Calculated properties

formula  space group  system  functional  surface energy [J/m2]
monoclinic InGaO3  C2/m  (100) surface  r2SCAN meta-GGA  0.59